Calculated properties

- cubic perovskite BaSiO3 (Pm-3m): r²SCAN+rVV10 elastic shear modulus 142 GPa, modulus of elasticity 348 GPa
- ReTiW (#63): r²SCAN+rVV10 elastic shear modulus 140 GPa, modulus of elasticity 358 GPa